compound	space group	case	method	remark	result
TiAl	#123	CuAu-type (L1_0), balanced biaxial tension within (100), zero stress normal to the plane	RPBE	not checked against measurements	ideal biaxial strength (first peak of the true stress) 8.56 GPa; engineering biaxial strain at the peak stress 9.6 %
reaction Ir(hfac)(CO)2(g) + 5/2 O3(g) → Ir(s) + CF3CHO(g) + 3/2 CF2O(g) + 1/2 CO2(g) + 3 CO(g) + 5/2 O2(g)	-	hfac: hexafluoroacetylacetonate	optB88-vdW//rev-vdW-DF2	this method missed its lab check, putting depositions too far uphill	electronic reaction energy -5.45 eV; reaction free energy with each gas at 1 bar (200 °C) -9.56 eV; reaction free energy with each gas at 1 bar (300 °C) -10.36 eV; reaction free energy with each gas at 1 bar (400 °C) -11.15 eV
reaction MoH2Cp2* → MoH2(cyclo[CCHCHCHCH])(Cp)* + H* on Mo(321) precovered with 1.8 (Cp) per nm²	-	surface cell area 1.67 nm²	rev-vdW-DF2	this method missed its lab check on clean surfaces' barriers	energy of the transition state less that on the clean surface, both relative to the gas 1.38 eV
isolated Mo adatom on Al(111) whose top layer contains Pt at a fraction of 1/4	-	-	r2SCAN+rVV10	this method missed its lab check on metal adatoms; the added element's arrangement is assumed; one such structure, met by chance	adsorption energy from the free atom, once it has entered or rearranged the surface -6.287 eV
4H-SiC	#186	complex of a C-site vacancy and Ga on the Si site (V_C–Ga_Si), 4H polytype, charge 0, spin 1/2, on the hexagonal site of Si and the quasi-cubic site of C, about Cs symmetry, nucleus: Si with 4 C at 1.88 to 1.89 Å, 3.03 Å from the atom with the most spin, mean of 2 alike	HSE06 hybrid DFT	-	net spin on the atom (in its Voronoi cell) 0.018 electrons; net s spin on the atom (in its PAW sphere) 0.003 electrons; net p spin on the atom (in its PAW sphere) 0.007 electrons; net d spin on the atom (in its PAW sphere) 0.002 electrons
alpha-quartz SiO2	P3221	Ge on Si's site next to interstitial Na, charge 0, spin 1/2, about C1 symmetry, nucleus: O with 2 Si at 1.61 Å, 3.63 Å from the atom with the most spin	r2SCAN on HSE06 geometries	this charge is never the stable one	quadrupole coupling eQVzz/h of ¹⁷O -5.21 MHz; net spin on the atom (in its Voronoi cell) 0.019 electrons
Ge4SeS3	#2	In on the Ge site (In_Ge), ordered alloy, Wyckoff position 2i, coordinated by 3 S at an average distance of 2.44 Å	r2SCAN+rVV10 with HSE06 band edges	such peaks were too low in GaN; this method missed its lab check on levels	emission peak if radiative (electron capture at charge 0) 0.78 eV
amorphous In-Ga-Zn oxide (In:Ga:Zn = 3:2:1)	-	In atom (bonded to 5 O; to 6 O without the defect; 2.30 Å from the defect) at an O vacancy (charge 0; the missing O was bonded to 3 In; nearest metals In at 1.7 Å, In at 2.0 Å, In at 2.3 Å, Ga at 3.0 Å and Ga at 3.5 Å)	HSE06 on r2SCAN geometries	such values missed their lab check, which had only other elements; a learned potential made the glass	quadrupole coupling C_Q of ¹¹⁵In 239 MHz
polar orthorhombic Pca21 phase of HfO2 with selenium on 6.25% of the anion sites	-	0 GPa, relaxed Hf32O60Se4 supercell, single domain, 1-axis on the long axis, 3-axis on the polarization vector as defined from cubic fluorite	r2SCAN+rVV10	not checked against measurements	piezoelectric constant d33 -4.6 pm/V; piezoelectric constant d31 -2.8 pm/V; piezoelectric constant d32 1.6 pm/V; piezoelectric constant d15 -0.9 pm/V; piezoelectric constant d24 6.0 pm/V; piezoelectric constant d33,f of a clamped film (along c) -4.84 pm/V
fluorinated m-HfO2(001) with 7.6 bridging F/nm²	-	F atom (bonded to Mo; F-Mo 1.80 Å; one of 2 alike) of intact adsorbed MoF6, adsorbed at a surface density of 0.95 × 10¹⁴ per cm²	r2SCAN on r2SCAN+rVV10 geometries	one of several forms of this termination; the surface is metastable, as it has a lower form; partly dissociated, with a bond stretched by over 18%; at best metastable, as a reacted form is lower	Bader charge of F (ground state) -0.49 e
Mg substituting for Se in free-standing monolayer 2H-WSe2	-	-	HSE06 hybrid DFT	such sites, shapes and spins missed their lab check	net spin moment (charge -1) 1 μB; distance from the Mg atom to its nearest neighbour, W (charge -1) 2.72 Å; Bader charge of the Mg atom (charge -1) 1.46 e
surface reaction W(CH3)6* → W(CH2)(CH3)5* + H* on silicon-terminated tetragonal WSi2(112) precovered with 3.2 N(CH3)2/nm²	-	surface cell area 1.24 nm²	harmonic transition-state theory on optB88-vdW//rev-vdW-DF2	the same calculation in rev-vdW-DF2 missed its lab check on clean surfaces' barriers; may be too fast, as any rise to the separated fragments isn't counted	log10 of the forward rate constant in s⁻¹ (200 °C) 0.1; log10 of the forward rate constant in s⁻¹ (300 °C) 2.4; log10 of the forward rate constant in s⁻¹ (400 °C) 4.0; log10 of the reaction probability per collision from the gas (300 °C, if the layer doesn't block it) -7.6
non-crystalline Ga-Zn oxide of metal composition Ga:Zn = 5:1	-	O vacancy holding one H (charge 0; as H on metal; the missing O was bonded to 3 Ga; nearest metals Ga at 2.0 Å, Ga at 2.0 Å, Ga at 2.1 Å, Ga at 3.2 Å and Ga at 3.4 Å)	LAK on r2SCAN geometries	not checked against measurements; a learned potential made the glass; it may ionize in a larger cell; this form is never the stable one in HSE06	standard deviation of the whole ESR pattern from In, Ga and H hyperfine splittings 177.4 mT; standard deviation of the whole ESR pattern from In, Ga and H hyperfine splittings (without the nucleus that adds most) 14.7 mT; participation ratio of the spin (as a share of a cell of about 170 atoms) 0.023
the aqueous conversion of [TeO3]²⁻ (trigonal pyramidal, singlet) to [TeO2(OH)2]²⁻ (seesaw, singlet)	-	balanced by liquid water	ωB97M-V/SMD//B3LYP-D4 with 12 explicit outer waters and a learned potential's vibrations	not checked against measurements; unsure by about 10 kJ/mol	standard Gibbs energy change at 25 °C 11.0 kJ/mol
non-crystalline In-Ga oxide of metal composition In:Ga = 3:1	-	In atom (bonded to 6 O; 2.76 Å from the defect) at interstitial H (charge -1; as a hydroxyl; nearest metals Ga at 2.7 Å, Ga at 2.7 Å, In at 2.8 Å, In at 2.8 Å and Ga at 3.2 Å)	r2SCAN meta-GGA	not checked against measurements; a learned potential made the glass; metals trap two of the electrons, and in HSE06 such forms are almost never as stable as charge +1; includes a lasting rearrangement of the glass; without the cell's charged background, about 0.2 eV higher per unit of positive charge; with the core hole its sign may differ	initial-state In 1s binding-energy shift (relative to its element's mean in the defect-free film) 0.12 eV; initial-state In 1s binding-energy shift (relative to the same atom without the defect) 0.14 eV
hexagonal La2O3	#164	complex of N on the O site and N on the O site (N_O–N_O), charge +3, spin 1/2, on the O site with 4 La at a mean 2.39 Å and the O site with 4 La at a mean 2.39 Å, about Ci symmetry, nucleus: O with 6 La at 2.55 to 2.92 Å, 3.29 Å from the atom with the most spin, mean of 4 alike	r2SCAN on HSE06 geometries	in a test radical the isotropic part was over 25% off the all-electron value	isotropic ¹⁷O hyperfine coupling a -2.21 MHz; axial ¹⁷O hyperfine coupling b (A∥ = a + 2b) -1.63 MHz